First-principles data

When a neutral tellurium vacancy ($\mathrm{V_{Te}}$) in La$_{2}$BaTe$_{4}$ (Pnma) (Te-rich chemical potential, lattice site 4c, frac. coords. [0.49, 0.25, 0.22]) is calculated with r²SCAN+rVV10, the unrelaxed formation energy is 3.86 eV.

When a neutral antimony vacancy ($\mathrm{V_{Sb}}$) in Sb$_{16}$Se$_{3}$ (R$\bar{3}$m) (Sb-rich chemical potential, lattice site 6c, frac. coords. [0, 0, 0.32]) is calculated with r²SCAN+rVV10, the unrelaxed formation energy is 0.75 eV.

We ran r²SCAN on a neutral O vacancy in Y2SiO4(CO3) (P-1) (site 2i at 0.48 0.35 0.12, O-rich) and found that its unrelaxed formation energy is 5.24 eV and its change of net moment is 0.0 μB.

We ran r²SCAN on a neutral niobium vacancy ($\mathrm{V_{Nb}}$) in Nb$_{5}$Sr$_{5}$O$_{17}$ (Pnnm) (Nb-rich chemical potential, lattice site 2c, frac. coords. [0, 0.5, 0]) and found that its unrelaxed formation energy is 10.44 eV and its change of net moment is 0.0 μB.

We ran r²SCAN on a neutral cobalt vacancy ($\mathrm{V_{Co}}$) in D019 Co$_{3}$Mo (cobalt-rich environment) and found that its unrelaxed formation energy is 1.96 eV and its change of net moment is 1 μB.

When a neutral Ni vacancy in FeNi3 (Pmmn) (site 2b at 0.25 0.75 0.17, Ni-rich) is calculated with r²SCAN, the unrelaxed formation energy is 1.61 eV and the change of net moment is -1 μB.

When a neutral silicon vacancy ($\mathrm{V_{Si}}$) in Ni$_{2}$Sc$_{3}$Si$_{3}$ (Cmcm) (8f position, fractional coordinates 0, 0.12, 0.04, silicon-rich environment) is calculated with r²SCAN, the unrelaxed formation energy is 3.08 eV and the change of net moment is 0.0 μB.

We ran r²SCAN on a neutral oxygen vacancy ($\mathrm{V_{O}}$) in B-type Dy$_{2}$O$_{3}$ (2a site (0, 0, 0), O-rich conditions) and found that its unrelaxed formation energy is 7.00 eV and its change of net moment without 4f moments is 0.0 μB.